211 MAX phase AlNb2C, neutral niobium monovacancy (VNb), 32 atoms/cell by GGA-PBE → density of electronic states g(E) within roughly 0.4 eV on either side of the Fermi level 0.402 states/eV per atom
ordered Hf0.5Ti0.5Si2 [#38], neutral titanium-on-silicon antisite defect (TiSi) (site 1 of 4), 30 atoms/cell by AM05 → density of electronic states g(E) within roughly 0.4 eV on either side of the Fermi level 0.293 states/eV per atom
rock-salt zirconium(III) nitride [#225], arsenic at the nitrogen position (AsN), 1/16 substitution by GGA-PBE → density of electronic states g(E) within roughly 0.4 eV on either side of the Fermi level 0.323 states/eV per atom
costibite cobalt sulfoantimonide [#31], neutral sulfur-on-cobalt antisite defect (SCo), 24 atoms/cell by r²SCAN → density of electronic states g(E) within roughly 0.4 eV on either side of the Fermi level 0.230 states/eV per atom
InAl3Sb3N [#160] by GGA-PBEsol → density of electronic states g(E) within roughly 0.4 eV on either side of the Fermi level 0.306 states/eV per atom, mixing energy relative to In4Sb3N and Al4Sb3N in the P-43m structure -8.551 meV atom⁻¹
Mn6NdSi5Ge [#183] by GGA-PBE (remark: doubtful) → density of electronic states g(E) within roughly 0.4 eV on either side of the Fermi level 1.110 states/eV per atom
Ti4Mo2AlSn [R-3m], neutral Sn-on-Mo antisite, 32-atom cell by GGA-PBE → density of electronic states g(E) within roughly 0.4 eV on either side of the Fermi level 0.678 states/eV per atom
CaIrO3 [Cmcm] by GGA-PBEsol → density of electronic states g(E) within roughly 0.4 eV on either side of the Fermi level 0.521 states/eV per atom, spin polarization around the Fermi energy -8.72 %, largest local spin magnetic moment μ_spin 0.250 μ_B
Zn2CaSb2 [#164] by GGA-PBE → density of electronic states g(E) within roughly 0.4 eV on either side of the Fermi level 0.064 states/eV per atom
NiPdSi [#8], copper at the silicon position (CuSi) (next to 4 Ni and 5 Pd), 1/9 substitution by GGA-PBEsol → density of electronic states g(E) within roughly 0.4 eV on either side of the Fermi level 0.475 states/eV per atom
MoRuK2O6 [#123], neutral potassium monovacancy (VK), 30 atoms/cell by r²SCAN → density of electronic states g(E) within roughly 0.4 eV on either side of the Fermi level 0.315 states/eV per atom
Ga3N2P [#186], carbon at the nitrogen position (CN) (site 1 of 2), doped with 8.33% carbon by GGA-PBE → density of electronic states g(E) within roughly 0.4 eV on either side of the Fermi level 0.070 states/eV per atom